Calculated properties

| crystal | symmetry | theory | RPA adsorption energy of CO [eV] |
|---|---|---|---|
| monoclinic Ba2PdGeSi2 (1 0 0) surface | No. 4 | RPA, on RPBE's structures | -0.18 |